Calculated properties

bare Cu(111) slab, bis(cyclopentadienyl)dimethylhafnium adsorbed, 0.88 nm² supercell / r²SCAN+rVV10 / shortest H–Cu distance between the molecule and the surface (H in the molecule, Cu in the surface) 1.99 Å / net QTAIM (Bader) charge of the adsorbed species 0.03 e